Computed values

Calculations on the orthorhombic CaCl2 (010) surface (space group Pnnm) (d_slab = 16.2 Å) with DFT-r2SCAN yield a conduction band minimum below the vacuum level of 2.3 eV.